Simulation summary

Calculations on tetragonal MnOs₂O₆ in No. 136 with r2SCAN+U yield a V/N of 10.9 Å^3/atom.

Calculations on orthorhombic MnFeSi in No. 62 with r2SCAN meta-GGA yield a V/N of 12.2 Å^3/atom.

Calculations on cubic LiBiSe₂ in No. 227 with r2SCAN+rVV10 yield a V/N of 23.9 Å^3/atom.

With r2SCAN+rVV10, we obtain for CuZrSbO5 in P21/c a V/N of 11.9 Å^3/atom.